Within r2SCAN+rVV10, a single Na adatom on clean Si(100)-p(2×2) with buckled dimers is found to have a dTS(ad–Si), shortest, lowest-barrier hop of 2.92 angstrom, an elevation above the unadsorbed surface's outermost atom at the activated state of the easiest hop of 1.09 angstrom, a Bader charge in the transition state (TS) of the easiest hop of 0.87 e and an absolute Hirshfeld spin moment of the adatom at the saddle point of the easiest hop of 0.01 μ_B.